Task: estimate the HSE result for a two-dimensional structure of Ge₃H (with Cl for the outermost H).
Answer: calculated band gap 1.0 eV

Q: What does PBE+D3(BJ) give for a sheet of CdCl2 (R-3m) (3 layers)?
A: The electron affinity is 4.3 eV.

Q: What does PET-OMat-S (machine-learned potential) give for the tantalum sulfide Ta₂S₅ (No. 12) (remark: doubtful: it includes the strain energy of another functional's geometry)?
A: The ΔH_f is -0.8 eV/atom.

Q: What does r²SCAN give for a (101̄1)-oriented surface of titanium oxide TiO₂ (No. 180) (7.8 Å film)?
A: The electron affinity is 4.4 eV.
When TiO2 (phase not stated) is measured, the electron affinity is 4.1 eV.

Q: What does LDA (VWN) give for the rubidium tungsten oxide RbWO₃ (No. 221)?
A: The calculated band gap is 0.0 eV.

Task: estimate the r²SCAN result for a two-dimensional structure of SSe₅TiW₂.
Answer: enthalpy of mixing from the two-dimensional end members Ti₃SSe₅ and W₃SSe₅ of the same structure type 30.93 meV per atom

Q: What does r2SCAN+D3(BJ) give for O incorporated on the N sublattice (O_N) (next to 1 B) in AlB₂N₂P (No. 8) (8.33% O)?
A: The lattice parameter along the a axis is 10.81 Å, the b-axis lattice constant is 2.891 Å, the unit cell dimension c is 4.820 Å, the d_avg (doped site to nearest atom) is 1.419 Å and the volume change per atom is -2.868 %.

Q: What does SevenNet-0+D3(BJ) (machine-learned potential) give for C₇Si₆Ti (No. 160)?
A: The bulk modulus is 215 GPa.